First-principles data

Compound  Symmetry  System  Method  Remark  Result
Ni3Sn-type Ni$_{3}$In  -  Mg$_{Ni}$, 1 in 18  r2SCAN meta-GGA  -  DOS spin polarization near E$_{F}$ -24.10 %; total spin magnetic moment of the cell 2.35 μB; highest spin magnetic moment among all atomic sites 0.236 μB
paramontroseite vanadium dioxide  Pnma, No. 62  Zr$_{V}$, 1 in 8  r2SCAN+D3(BJ)-ATM  -  DOS spin polarization near E$_{F}$ 99.34 %; total spin magnetic moment of the cell 7 μB
DyNiSb$_{2}$  P4/nmm, No. 129  (1 0 0)-oriented surface, 4.3 Å film  DFT (PBEsol)  -  DOS spin polarization near E$_{F}$ -77.99 %; highest spin magnetic moment among all atomic sites 4.564 μB
PrNiGe2  Cmcm  -  optPBE-vdW  -  DOS spin polarization near E$_{F}$ 82.38 %; highest spin magnetic moment among all atomic sites 1.930 μB
Co$_{2}$FeSi  Fm$\bar{3}$m, No. 225  Nb$_{Fe}$, 1 in 8  r2SCAN meta-GGA  doubtful  DOS spin polarization near E$_{F}$ 33.09 %
A-site-ordered perovskite LuFe$_{4}$Cu$_{3}$O$_{12}$  -  Hg$_{Cu}$, 1 in 6  AM05  doubtful  DOS spin polarization near E$_{F}$ -26.15 %
Cs$_{2}$MoBr$_{6}$  Fm$\bar{3}$m, No. 225  Se$_{Br}$, 1 in 24  r2SCAN meta-GGA  -  DOS spin polarization near E$_{F}$ 98.54 %; total spin magnetic moment of the cell 7 μB; highest spin magnetic moment among all atomic sites 1.634 μB
Pd$_{2}$NiAu  P4/mmm, No. 123  -  r2SCAN-L  doubtful: the average over energy may be far from the value at the Fermi level itself, and can even change the other way  DOS spin polarization near E$_{F}$ -55.31 %